Simulation summary

Formula	Symmetry	System	Functional	Energy difference ΔE with respect to the unstrained lattice [meV atom⁻¹]	Uniaxial stress (tension positive) [GPa]
CdIn2GeSbAs3	Cm	+1.5% uniaxial strain along [010]	SevenNet-l3i5 (machine-learned potential)	0.990	0.715